Simulation summary

HSE06 predicts that orthorhombic bismuth tellurium iodide (BiTeI) (Pnma) has a calculated band gap of 1.71 eV. In the lab, BiTeI (P3m1) shows an optical gap of 0.46 eV (light polarised E parallel to c, possibly direct transition).
DD-r²SCANH gives (H3O)AlF4 (C2/m) a calculated band gap of 13.75 eV.
r²SCANh predicts that SrAl2Te4 (I422) has a calculated band gap of 2.42 eV.
r2SCAN gives Y2NiAl4Ge2 (I4/mmm) a calculated band gap of 0.00 eV.
HSE06+D3 gives trigonal Mg₅ZnBi₃Sb (P3m1) a calculated band gap of 0.09 eV.
HSE06 predicts that triclinic Ba₂H₃PO₄(HPO₃)₂ (P1) has a calculated band gap of 7.36 eV.
HSE06 gives tetragonal AgZn₂InS₄ (I-4) a calculated band gap of 2.14 eV. Experimentally, Ag0.5In0.5ZnS2 (alloy) has an optical gap of 1.95 eV (solid solution of ZnS and AgInS2).
HSE06 predicts that rhombohedral barium fluorozirconate (BaZrF₆) (R-3) has a calculated band gap of 8.96 eV.
r2SCAN gives rhombohedral K₂Sr₃O₄ (R-3m) a calculated band gap of 0.00 eV.
r2SCAN gives orthorhombic BaLuO₂Cl (Cmcm) a calculated band gap of 3.96 eV.
HSE06 predicts that rhombohedral K₃Ag₂Te₂Cl (R-3m) has a calculated band gap of 1.61 eV.
r2SCAN predicts that hexagonal Pd₃Pt₃Sn₂Si (P-62m) has a calculated band gap of 0.00 eV.
r2SCAN predicts that NaVF6 (R-3) has a calculated band gap of 3.33 eV.
r²SCAN+U predicts that KNiInF6 (Pna21) has a calculated band gap of 4.60 eV.
r2SCAN predicts that Sr2CoB2O7 (P-421m) has a calculated band gap of 0.78 eV.
GW (G0W0 from r²SCAN) predicts that monoclinic KScGeS₄ (P2₁) has a calculated band gap of 3.75 eV.
HSE06 predicts that orthorhombic bismuth sesquioxide (Bi₂O₃) (Cmc2₁) has a calculated band gap of 3.27 eV. In experiments on Bi2O3 (phase not stated), the band gap is 2.8 eV (n-type electrode).
r²SCAN+rVV10 predicts that rhombohedral Rb₂PaTaSe₆ (R3m) (nonmagnetic calculation) has a calculated band gap of 0.37 eV.
HSE06 predicts that monoclinic Cu₂Al₂SeS₃ (C2) has a calculated band gap of 2.88 eV.
HSE06 predicts that BaWON2 (P3m1) has a calculated band gap of 0.61 eV.
r2SCAN predicts that monoclinic Cu₂Mg₃Ni₂O₈ (C2/m) has a calculated band gap of 0.74 eV.
HSEsol predicts that CsYHgTe3 (Cmcm) has a calculated band gap of 1.68 eV.
r²SCANh predicts that chalcopyrite GaAlAs2 (I-42d) has a calculated band gap of 2.22 eV.
PBE predicts that Zr2Fe3Si (P63/mmc) has a calculated band gap of 0.00 eV.
r2SCAN gives hexagonal SrPd₃Al₂ (P6/mmm) a calculated band gap of 0.00 eV.
HSE06 predicts that LHO pyrochlore has a calculated band gap of 5.96 eV. Experimentally, La2Hf2O7 (pyrochlore, Fd-3m) has an optical gap of 5.55 eV (film, indirect, annealed at 950 C, transmittance Tauc plot).
DD-RSH-CAM with spin-orbit coupling predicts that BaSiF6 (R-3m) has a calculated band gap of 14.55 eV.
r2SCAN gives Li12O5(O2) (Cmmm) a calculated band gap of 4.45 eV.
r²SCAN+U predicts that CrOsO4 (P2/c) has a calculated band gap of 0.63 eV.
HSE06 gives Nb9O18I10 (P-1) a calculated band gap of 1.69 eV.
HSE06+D3 gives monoclinic KOH·H₂O (P2₁) a calculated band gap of 6.37 eV.
HSE06 predicts that hexagonal Ca₃InN₃ (P6₃/m) has a calculated band gap of 1.45 eV.